| crystal | symmetry | case | functional | volume [Å3/atom] |
|---|---|---|---|---|
| LaBiGa2O6 | No. 123 | at 9 GPa | PET-OMat-S (machine-learned potential) | 11.4 |
| Ga3As2Sb | No. 156 | - | PET-MAD-S 1.6 (machine-learned potential) | 24.8 |
| Cd2SSe | P4/nmm | - | LDA | 20.7 |
| Mg2CdZnSe4 | No. 6 | -2% uniaxial strain along [100] | r2SCAN+D3(BJ) | 25.4 |